Al (aluminum) (Fm-3m, cubic), constant hydrostatic P = −2 GPa, (111)[11-2] shear, other σ_ij relaxed, stress and strain referenced to the state under P alone
functional: DFT (PBEsol)
true shear stress at a shear strain of 1.4%: 0.36 GPa
true shear stress at a shear strain of 3.5%: 0.88 GPa
true shear stress at a shear strain of 7%: 1.71 GPa
true shear stress at a shear strain of 10.5%: 2.29 GPa
true shear stress at a shear strain of 14%: 2.68 GPa

GaN (gallium nitride) (P63mc, hexagonal), hexagonal wurtzite, shear plane (10-11), shear direction [-12-10], cell otherwise free to deform
functional: DFT (r2SCAN)
true shear stress at a shear strain of 1.4%: 1.51 GPa
true shear stress at a shear strain of 3.5%: 3.81 GPa
true shear stress at a shear strain of 7%: 7.56 GPa
true shear stress at a shear strain of 10.5%: 11.1 GPa
true shear stress at a shear strain of 14%: 14.3 GPa
true shear stress at a shear strain of 17.5%: 17.2 GPa

CaF2 (calcium fluoride) (Fm-3m, cubic), cubic fluorite, shear plane (001), shear direction [110], all other σ_ij = 0
functional: DFT (r2SCAN)
remark: past the first instability in r2SCAN
true shear stress at a shear strain of 21%: 5.96 GPa
true shear stress at a shear strain of 24.5%: 6.31 GPa
true shear stress at a shear strain of 26.1%: 6.32 GPa
true shear stress at a shear strain of 28%: 6.29 GPa
true shear stress at a shear strain of 31.5%: 5.92 GPa

Si (silicon) (Fd-3m, cubic), ordered alloy with Al substituting for 1 of 16 Si atoms, Si15Al (F-43m), uncharged cell, pure shear stress on (111) along [11-2], other stresses zero
functional: DFT (r2SCAN)
true shear stress at a shear strain of 1.4%: 0.54 GPa
true shear stress at a shear strain of 3.5%: 1.35 GPa
true shear stress at a shear strain of 7%: 2.79 GPa
true shear stress at a shear strain of 10.5%: 4.19 GPa
true shear stress at a shear strain of 14%: 5.48 GPa
true shear stress at a shear strain of 17.5%: 6.51 GPa